Computed values

crystal & symmetry & method & result & experiment \\
\hline
monoclinic In$_2$Cr$_3$O$_8$ & C2/m, #12 & r2SCAN+U & elastic modulus c$_{11}$ 316 GPa; elastic modulus c$_{12}$ 114 GPa; elastic modulus c$_{13}$ 143 GPa; elastic modulus c$_{22}$ 307 GPa; elastic modulus c$_{23}$ 129 GPa; elastic modulus c$_{33}$ 271 GPa & - \\
tetragonal Ta$_5$GaSn$_2$ & I4/mcm, #140 & r²SCAN & shortest Ga–Ga distance 2.59 angstrom; shortest Ta–Ta distance 2.59 angstrom; d$_{NN}$(Ta–Ga) 2.75 angstrom; d$_{NN}$(Ta–Sn) 2.80 angstrom & - \\
Ni2In-type rubidium sulfide & P6$_3$/mmc, #194 & r2SCAN+rVV10 & formation enthalpy -1.20 eV/atom & Rb2S (Fm-3m): formation enthalpy -83.2 kcal/mol (298 K) \\
orthorhombic Mg$_3$In$_2$Ga & Cmmm, #65 & r²SCAN & formation enthalpy -0.12 eV/atom & - \\